DFT results

CdI2-type HfS2, Ni at the Hf position (Ni_Hf)
functional: r2SCAN+rVV10
Bader charge of the Ni atom (defect charge 0): 0.82 e
Bader charge of the Ni atom (defect charge -1): 0.85 e
Bader charge of the Ni atom (defect charge -2): 0.89 e

clean (100) surface of NiO, top Ni atom (originally bonded to 5 O) carrying 2 Cl and 1 NH3 (the surface has 2 H on its O atoms), 1.38 nm² cell
functional: r2SCAN+rVV10
Bader charge of the Ni atom: 1.16 e
total Bader charge of the ligands: -1.21 e
outward displacement of the Ni atom: 1.26 Å
length of the Ni atom's shortest bond to the surface: 2.03 Å
number of the Ni atom's remaining bonds to the surface: 2